Task: estimate the DFT-PBE result for HfTiN2 in P-6m2 (-1% biaxial strain in the (11-20) plane).
Answer: N(E) within ~0.2 eV of EF 0.246 states/eV per atom

Task: estimate the DFT-PBE result for GaAl3S6 in R3.
Answer: elastic constant C13 50.10 GPa, elastic constant C33 169.1 GPa, elastic constant C44 38.17 GPa, VRH Poisson's ratio 0.288, longitudinal wave speed cL in a polycrystal 6.945 km s⁻¹ and polycrystalline transverse sound velocity 3.791 km s⁻¹